Simulation summary

crystal & space group & system & functional & surface energy [J/m2] \\
\hline
magnesium ferrite (MgFe$_{2}$O$_{4}$) & Fd$\bar{3}$m, #227 & (110) facet, a half-occupied layer of O termination above a half-occupied layer of Fe, a half-occupied layer of O and MgFeO$_{2}$ & r2SCAN+U & 1.62 \\
La$_{2}$SbN & P4/nmm, #129 & (101) facet, Sb termination above La & r2SCAN+rVV10 & 1.20 \\
Pr$_{2}$Pd$_{2}$In & P4/mbm, #127 & (110) facet, a half-occupied layer of In termination above Pr & DFT (r2SCAN) & 1.22 \\
Nb2Ir2InSb & I-42d & (001) surface, ending in half a plane of Ir over Nb2InSb & DFT (r2SCAN) & 2.36 \\
lithium ammonium sulfate (NH$_{4}$LiSO$_{4}$) & Pna2$_{1}$, #33 & (110) facet, O termination above 2 H & DFT (r2SCAN) & 0.32 \\
omega-hafnium & - & (10$\bar{1}$1) facet, Hf termination above Hf and Hf & DFT (r2SCAN) & 2.01 \\
MgCd$_{2}$S$_{3}$ & Cmc2$_{1}$, #36 & (110) facet, MgCdS$_{2}$ termination above Cd$_{2}$S$_{2}$ & DFT (r2SCAN) & 0.53 \\
BaInNbO$_{5}$ & C2/c, #15 & (100) facet, O termination above O and BaInNbO & DFT (r2SCAN) & 0.72 \\
MgFeAlO$_{4}$ & P4$_{1}$22, #91 & (100) facet, a half-occupied layer of Fe termination above 2 O & r2SCAN+U & 1.73 \\
vulcanite copper monotelluride & - & (001) facet, Te termination above Cu & r2SCAN+rVV10 & 0.18 \\
C$_{4}$H$_{3}$KN$_{2}$O$_{4}$ & C2/c, #15 & (001) facet, O termination above K & r2SCAN+rVV10 & 0.24 \\
ReFeP & Pnma, #62 & (001) facet, Re termination above P & DFT (r2SCAN) & 2.94 \\
CaZn2Sb2 & P-3m1 & (10-12) surface, ending in half a plane of Ca over Zn & r2SCAN+rVV10 & 0.68 \\
rock-salt CaS & Fm-3m & (110) surface, ending in CaS over CaS & DFT (r2SCAN) & 1.05 \\
CaMgGe & Pnma & (001) surface, ending in Ca over Ge & DFT (r2SCAN) & 0.91 \\
ThCr$_{2}$Ge$_{2}$ & I4/mmm, #139 & (001) facet, a half-occupied layer of Th termination above Ge & DFT (r2SCAN) & 1.69 \\